According to PBEsol, MgTa2O6 (C2/m) has a density of 7.214 g/cm³, a mean distance to the nearest neighbour of 1.884 Å, a lattice constant a of 9.832 Å, a lattice constant b of 3.753 Å, a lattice constant c of 6.675 Å and a β of the conventional cell of 115.7 °.

At the r2SCAN level, Al5Rh4Co (#83) shows a density of 7.829 g/cm³, a mean distance to the nearest neighbour of 2.527 Å, a lattice constant a of 6.590 Å, a lattice constant c of 2.957 Å and a mean distance from the Co site to its 8 nearest neighbours of 2.500 Å.

At the r2SCAN level, Cd7MgTe8 (#156) shows a density of 5.417 g/cm³, a mean distance to the nearest neighbour of 2.827 Å, a lattice constant a of 9.249 Å, a lattice constant c of 7.580 Å and a mean distance from the Te site to its 4 nearest neighbours of 2.836 Å.

At the r2SCAN level, ZnCd5S4Se2 (Cm) shows a density of 4.965 g/cm³, a mean distance to the nearest neighbour of 2.503 Å, a lattice constant a of 15.39 Å, a lattice constant b of 4.140 Å, a lattice constant c of 9.944 Å and a β of the conventional cell of 105.3 °.

According to r2SCAN, Hf4CN2 (#119) has a density of 13.19 g/cm³, a mean distance to the nearest neighbour of 2.239 Å, a lattice constant a of 4.548 Å, a lattice constant c of 9.174 Å and a mean distance from the Hf site to its first shell of neighbours of 2.270 Å.

According to r2SCAN, SnGaCa2 (#38) has a density of 3.935 g/cm³, a mean distance to the nearest neighbour of 2.992 Å, a lattice constant a of 4.346 Å, a lattice constant b of 4.591 Å, a lattice constant c of 11.36 Å and a mean distance from the Ca site to its 7 nearest neighbours of 3.274 Å.

At the r2SCAN level, AlGeP (R3m) shows a density of 3.389 g/cm³, a mean distance to the nearest neighbour of 2.378 Å, a lattice constant a of 3.910 Å, a lattice constant c of 28.99 Å and a mean distance from the Ge site to its 4 nearest neighbours of 2.421 Å.

According to r2SCAN, In4HgSb4S (#160) has a density of 5.829 g/cm³, a mean distance to the nearest neighbour of 2.738 Å, a lattice constant a of 4.589 Å, a lattice constant c of 55.26 Å and a mean distance from the Hg site to its 4 nearest neighbours of 2.771 Å.

According to HSE06, MgZnHg2S4 (I-42m) has a density of 5.469 g/cm³, a mean distance to the nearest neighbour of 2.423 Å, a lattice constant a of 5.740 Å, a lattice constant c of 11.41 Å and a mean distance from the Zn site to its 4 nearest neighbours of 2.364 Å.

According to r2SCAN, In3CoBa (#221) has a density of 7.032 g/cm³, a mean distance to the nearest neighbour of 2.726 Å, a lattice constant a of 5.036 Å and a mean distance from the Co site to its 6 nearest neighbours of 2.518 Å.

At the r2SCAN level, LaScPtSi2 (I-4m2) shows a density of 7.316 g/cm³, a mean distance to the nearest neighbour of 2.658 Å, a lattice constant a of 4.266 Å, a lattice constant c of 10.85 Å and a mean distance from the Pt site to its 4 nearest neighbours of 2.613 Å.

At the r2SCAN level, manganese(II) metasilicate (MnSiO3) (#148) shows a density of 4.606 g/cm³, a mean distance to the nearest neighbour of 1.830 Å, a lattice constant a of 4.777 Å, a lattice constant c of 14.34 Å and a mean distance from the Si site to its 6 nearest neighbours of 1.795 Å. In the lab, MnSiO3 (P-1) shows a density of 3.6 g/cm³ (293 K).

At the PBEsol level, NiLi2O2 (#166) shows a density of 3.389 g/cm³, a mean distance to the nearest neighbour of 1.903 Å, a lattice constant a of 3.027 Å and a mean distance from the Li site to its 12 nearest neighbours of 2.595 Å.

According to r2SCAN, Rh4Sc4TeS3 (#215) has a density of 6.242 g/cm³, a mean distance to the nearest neighbour of 2.586 Å, a lattice constant a of 6.008 Å, a mean distance from Te to its 4 nearest neighbours of 2.648 Å and a mean distance from S to its 4 nearest neighbours of 2.586 Å.

According to r2SCAN, Cu2SrBaSb2 (#44) has a density of 5.944 g/cm³, a mean distance to the nearest neighbour of 2.905 Å, a lattice constant a of 4.554 Å, a lattice constant b of 18.52 Å, a lattice constant c of 7.890 Å and a mean distance from Ba to its 12 nearest neighbours of 3.512 Å.

According to r2SCAN, zinc-blende InSb (F-43m) (+2.4% uniaxial strain along [110]) has a density of 5.515 g/cm³, a mean distance to the nearest neighbour of 2.841 Å, a shortest distance from In to its first shell of neighbours of 2.841 Å, a longest distance from In to its first shell of neighbours of 2.859 Å and a mean transverse strain of -0.637 %. As measured, unstrained InSb (F-43m) has a density of 5.775 g/cm³ (298 K).

According to r2SCAN, NbNi4 (I4/m) has a density of 9.260 g/cm³, a mean distance to the nearest neighbour of 2.497 Å, a lattice constant a of 5.751 Å, a lattice constant c of 3.553 Å and a mean distance from the Nb site to its 12 nearest neighbours of 2.568 Å.

At the r2SCAN level, Zn5Sr (#216) shows a density of 6.154 g/cm³, a mean distance to the nearest neighbour of 2.853 Å, a lattice constant a of 7.648 Å and a mean distance from the Zn site to its first shell of neighbours of 2.905 Å.

At the r2SCAN level, trititanium tetranitride (Ti3N4) (#166) shows a density of 4.781 g/cm³, a mean distance to the nearest neighbour of 1.992 Å, a lattice constant a of 3.156 Å, a lattice constant c of 24.11 Å and a mean distance from the Ti site to its first shell of neighbours of 2.036 Å.

At the r2SCAN level, Ga3Au6Nb2Ta (#65) shows a density of 14.23 g/cm³, a mean distance to the nearest neighbour of 2.839 Å, a lattice constant a of 4.207 Å, a lattice constant b of 12.60 Å, a lattice constant c of 7.742 Å and a mean distance from Nb to its 12 nearest neighbours of 2.913 Å.

At the r2SCAN level, Mg8Cu2AlZn (P422) shows a density of 3.031 g/cm³, a mean distance to the nearest neighbour of 2.701 Å, a lattice constant a of 6.639 Å, a lattice constant c of 5.143 Å, a mean distance from Zn to its 10 nearest neighbours of 2.727 Å and a mean distance from Al to its 10 nearest neighbours of 2.783 Å.

According to r2SCAN, WK2OCl5 (#107) has a density of 3.298 g/cm³, a mean distance to the nearest neighbour of 2.481 Å, a lattice constant a of 6.899 Å, a lattice constant c of 9.633 Å and a mean distance from the K site to its 12 nearest neighbours of 3.441 Å.

At the PBEsol level, AlZnSn (P63mc) shows a density of 5.616 g/cm³, a mean distance to the nearest neighbour of 2.674 Å, a lattice constant a of 4.311 Å, a lattice constant c of 7.756 Å and a mean distance from the Al site to its 14 nearest neighbours of 3.306 Å.

At the r2SCAN level, MoW4C4 (#87) shows a density of 14.72 g/cm³, a mean distance to the nearest neighbour of 2.155 Å, a lattice constant a of 6.795 Å, a lattice constant c of 4.297 Å and a mean distance from the W site to its 5 nearest neighbours of 2.173 Å.